r2SCAN run on diffusion of the Si vacancy along the (103)[010] symmetric tilt grain boundary in C11b WSi2 (remark: not checked against measurements) finished: migration barrier in the easiest direction minus the bulk's, plus the segregation energy = -0.75 eV